Simulation summary

HSE06 on r2SCAN geometries run on a-InGaZnO4 model prepared by cooling at 3 K/ps, Ga atom (bonded to 4 O; 2.89 Å from the defect) at interstitial H (charge -1; as H on metal; nearest metals Ga at 1.6 Å, Zn at 1.8 Å, Zn at 2.5 Å, Ga at 2.6 Å and Zn at 2.7 Å) (remark: such values missed their lab check; a learned potential made the glass; usually not the lowest form at this charge) finished: ⁷¹Ga C_Q = -12.9 MHz